First-principles data

Compound  Symmetry  System  Functional  Remark  Result
tetragonal Ta$_{5}$Si$_{3}$  -  N$_{\mathrm{i}}$  r²SCAN  -  binding energy of one added N atom 0.41 eV; volume that one added N atom takes up 7.7 Å³; change of the cell's net moment with one N atom added 0.00 μB
NbNi$_{5}$Cu$_{2}$  I4/mmm  N$_{\mathrm{i}}$  r²SCAN  -  binding energy of one added N atom -0.14 eV; volume that one added N atom takes up 8.8 Å³; change of the cell's net moment with one N atom added 0.00 μB
ScZr3N4  Pm-3m  interstitial N  r²SCAN  sensitive to the k-mesh  binding energy of one added N atom -2.67 eV
L12 HfAl$_{3}$  -  N$_{\mathrm{i}}$  r²SCAN  -  binding energy of one added N atom 0.41 eV; volume that one added N atom takes up 5.0 Å³; change of the cell's net moment with one N atom added 0.00 μB
BaMg$_{3}$Ga$_{2}$  C2/m  N$_{\mathrm{i}}$  r²SCAN  -  binding energy of one added N atom 0.70 eV; volume that one added N atom takes up 1.9 Å³; change of the cell's net moment with one N atom added 0.00 μB
Hf$_{2}$InN  P6$_{3}$/mmc  N$_{\mathrm{i}}$  r²SCAN  -  binding energy of one added N atom 0.52 eV; volume that one added N atom takes up 11.9 Å³; change of the cell's net moment with one N atom added 0.00 μB
SrAl$_{4}$  I4/mmm  N$_{\mathrm{i}}$  r²SCAN  -  binding energy of one added N atom 1.05 eV; volume that one added N atom takes up 2.5 Å³
YHfN2  R-3m  interstitial N  r²SCAN  -  binding energy of one added N atom -2.39 eV; volume that one added N atom takes up 14.5 Å³; change of the cell's net moment with one N atom added 0.00 μB